Calculated properties

We ran r2SCAN meta-GGA on UNiPN in P4/nmm and found that its magnitude of m$_{s}$(U) with SOC is 0.97 Bohr magnetons.
We ran r²SCAN+rVV10 on Rb$_{4}$VTe$_{4}$ in P4$_{2}$/nmc and found that its magnitude of m$_{s}$(V) with SOC is 1.21 Bohr magnetons and its total m$_{s}$ (with SOC) is 1.02 μB per formula unit.
When Sr$_{2}$YPtO$_{6}$ in Fm$\bar{3}$m is calculated with r2SCAN meta-GGA, the magnitude of m$_{s}$(Pt) with SOC is 0.06 Bohr magnetons and the total m$_{s}$ (with SOC) is 0.17 μB per formula unit.
We ran r²SCAN+U on Li$_{2}$Fe$_{3}$PtO$_{8}$ in R$\bar{3}$m and found that its magnitude of m$_{s}$(Fe) with SOC is 3.90 Bohr magnetons, its magnitude of m$_{s}$(O) with SOC is 0.17 Bohr magnetons and its total m$_{s}$ (with SOC) is 14.04 μB per formula unit.